NaAlSe2 [C2/m], (001) surface, 5.6 Å film
functional: TM
ionization potential: 6.19 eV

LiInSi2O6 clinopyroxene, (001) surface, 7.6 Å thick
functional: HSE12
ionization potential: 7.40 eV

SrH4N2 [I41/amd, tetragonal], (001) surface, 10.9 Å thick
functional: PBEsol
ionization potential: 3.84 eV

ThSe2Cl2 [C2/m, monoclinic], sheet, 3L
functional: HSE06+D3(BJ)
ionization potential: 6.33 eV

La2NSeF [C2/m, monoclinic], (110) surface, 7.6 Å thick
functional: PBEsol
remark: doubtful: the cells may differ in a second way, such as a distortion that only some of them made, so their differences needn't come from the stated change
ionization potential: 3.50 eV

Ba2GaSnAs [P21/m], (100) surface, 15.0 Å film
functional: r²SCAN
ionization potential: 2.88 eV

BeZnTe2 [P3m1, trigonal], (11-20) surface, 10.3 Å thick
functional: HLE17
ionization potential: 6.62 eV

Sn3GeSi2 [Cm, monoclinic], (010) surface, hydrogen-terminated film, 4.2 Å thick
functional: PBEsol
ionization potential: 4.91 eV

CdZnS2 [Pmc21], (010) surface, 13.8 Å film
functional: HISS
ionization potential: 6.83 eV

LiGaSi2O6 [C2/c, monoclinic], (001) surface, 5.0 Å thick
functional: r²SCAN
ionization potential: 6.54 eV

Li2PbO3, (010) film, thickness of about 14 Å, with substitution of the outermost Pb by Zr
functional: PBEsol
ionization potential: 5.58 eV

KLi2LuSb2 [P-3m1, trigonal], (11-20) surface, 6.9 Å thick
functional: r²SCAN
ionization potential: 3.75 eV

YAsO [Imm2], (100) surface, 3.9 Å film
functional: HSE06
ionization potential: 4.44 eV

SiS, sheet
functional: HSE06
ionization potential: 5.53 eV

IrInO4 [P21/c], (001) surface, 5.2 Å film
functional: TASK
ionization potential: 5.77 eV

NaGaO2 [I-42d, tetragonal], (110) surface, 7.3 Å thick
functional: PBEsol
ionization potential: 5.73 eV

Cu2HgGeS2Te2 [Fmm2, orthorhombic], (110) surface, 14.5 Å thick
functional: SG4
remark: doubtful: the cells may differ in a second way, such as a distortion that only some of them made, so their differences needn't come from the stated change
ionization potential: 4.95 eV

MgCdS2 [Pna21, orthorhombic], (100) surface, 10.6 Å thick
functional: HSEsol
ionization potential: 6.87 eV

Na2PtS2 [Immm, orthorhombic], (010) surface, 13.2 Å thick
functional: HSE06
ionization potential: 5.41 eV

ScOBr, sheet
functional: r²SCAN
ionization potential: 7.62 eV

wolframite-type GaNbO4, (001) surface, 9.9 Å thick
functional: r²SCAN+D3(BJ)-ATM
ionization potential: 7.23 eV

KAuCl4 [P21/c], (001) surface, 18.1 Å film
functional: r²SCAN
ionization potential: 6.78 eV

CaZnPH [P63mc], (11-20) surface, 9.9 Å film
functional: r²SCAN
ionization potential: 4.24 eV

SrSnS2 [P21/m, monoclinic], (010) surface, 6.2 Å thick
functional: PBEsol
ionization potential: 4.43 eV